DFT results

compound, symmetry, theory, remark, HSE06 hole effective mass along the heaviest direction [mₑ]
AgZnInSe3, Cm, HSE06, or more, 50
In₅As₃Se₃, Pmm2, HSE06, or more, 50